C on Se's site in free-standing monolayer WSe2 (2H) under 4% biaxial tension / HSE (remark: a lower bound, as the guest's own compounds aren't counted; not checked against measurements) / charge-neutral formation energy, W-rich limit, C from graphite: 2.55 eV / charge-neutral formation energy, Se-rich limit, C from graphite: 3.45 eV